Simulation summary

rev-vdW-DF2 gives orthorhombic BaCaCdAs₂ (space group Cmc2₁) a calculated direct band gap of 0.676 eV.
WC predicts that tetragonal Sr₄CaO₅ (space group I4/m) has a calculated direct band gap of 3.367 eV.
rSCAN gives post-aragonite CaCO₃ (under 6 GPa pressure) a calculated direct band gap of 5.087 eV.
DD-r2SCANH predicts that SrCaSn2O6 (space group P4/mmm) (on the lattice of BaCaSn2O6) has a calculated direct band gap of 4.220 eV.
evGW0@r2SCAN predicts that tetragonal HfSi₅N₈ (space group I-4) has a calculated direct band gap of 5.109 eV.
HSE06+D3(BJ) gives monoclinic PdGeS₄ (space group P2/m) a calculated direct band gap of 1.188 eV.
DFT (r2SCAN) predicts that tetragonal NaAlS₂ (space group I-42d) has a calculated direct band gap of 4.387 eV.
HSE06+D3(BJ) gives trigonal SnS₂O₆ (space group P-3m1) a calculated direct band gap of 4.622 eV and a median energy of optical transitions of 11.46 eV.
SCAN0 predicts that tetragonal Cu₂CdO₄ (space group I4₁/a) (+3% biaxial strain parallel to (001), zero out-of-plane strain) has a calculated direct band gap of 2.663 eV.
evGW@r2SCAN gives trigonal Mo₂SSe₂Te (space group P3m1) (biaxial ε_∥ = +2%, (0001) plane) a calculated direct band gap of 0.925 eV.
GW (G0W0 from PBE) predicts that rhombohedral YOF (space group R-3m) (keeping the BiOF lattice) has a calculated direct band gap of 6.313 eV.
HSE06+D3 gives triclinic C₁₅H₁₀O₂ (space group P-1) (under 4.5 GPa pressure) a calculated direct band gap of 2.202 eV.